[optB88-vdW//rev-vdW-DF2] cyclo[CCCH(O)CHCH]* → CCHCHCH(C)O* on Ru(10-11) (remark: not checked against measurements): reaction energy (each species adsorbed separately) = -0.73 eV
[r2SCAN+rVV10//rev-vdW-DF2] surface step MoBr* + H* → Mo* + HBr* on a Mo(110) surface (remark: this method puts whole depositions too far uphill): reaction energy (each species adsorbed separately) = 2.46 eV
[rev-vdW-DF2//r2SCAN+rVV10] clean W(110), reaction SiH3(NSi2H6) → SiH2(NSi2H6)* + H*, lateral cell area: 1.13 nm² (remark: not checked against measurements): reaction energy (from the separated reactants to the adsorbed products) = -6.37 eV
[optB88-vdW//rev-vdW-DF2] reaction RhO(hfac)* → Rh(hfac)* + O* on Rh(211), hfac: hexafluoroacetylacetonate (remark: this method puts whole depositions too far uphill): reaction energy (each species adsorbed separately) = -0.02 eV
[rev-vdW-DF2] dissociation of SiHOC(CH3)(CHC(CH3)(O))* into SiOC(CH3)(CHC(CH3)(O))* and H* on Si-terminated PtSi(011) (lattice parameters b < a < c) (remark: not checked against measurements): reaction energy (each species adsorbed separately) = -0.10 eV
[rev-vdW-DF2//r2SCAN+rVV10] otherwise H-covered Si(001)-2×1, reaction CH3* + H* → CH4(g) (recombinative desorption) at the two atoms of one dimer (Si-CH3 and Ge-H), 2.36 nm² cell (remark: not checked against measurements; other bonds change too; the surface rearranged as it relaxed): reaction energy (to the separated products) = 1.34 eV, reaction energy (to the adsorbed products, before desorption) = 1.18 eV, desorption energy of the gaseous product = 0.17 eV
[rev-vdW-DF2//r2SCAN+rVV10] hydroxylated α-Al2O3(0001), with 15.3 bridging OH per nm², reaction O-H* + O-GaEt2* → (O)2GaEt* + C2H6 (later ligand exchange; following O-H* + GaEt3 → O-GaEt2* + C2H6; the grafted Ga is bonded to one O and one OH of the surface), 1.37 nm² cell (remark: not checked against measurements): reaction energy (to the separated products) = -0.34 eV, reaction energy (to the separated products, at the best site found) = -0.77 eV, reaction energy (to the adsorbed products, before desorption) = -0.61 eV, desorption energy of the gaseous product = 0.28 eV
[RPBE//rev-vdW-DF2] reaction Ni(EtCp)* → Ni* + (EtCp)* on Ni/Si-terminated NiSi(111) (remark: this method puts whole depositions too far uphill): reaction energy (each species adsorbed separately) = -0.09 eV